DFT results

Crystal, System, Method, Remark, Segregation energy from the fifth atomic layer to the top atomic layer (a site that bears an adatom) (negative if favourable) [eV]
GaN(0001)-(2×2):H with N adatoms, "neutral B atom on Ga's site, 1.05 nm² cell", ωB97M-V//r²SCAN+rVV10, r2SCAN+rVV10 missed its lab check; includes a rearrangement of the surface; the dopant has lost some of that site's bonds, 0.06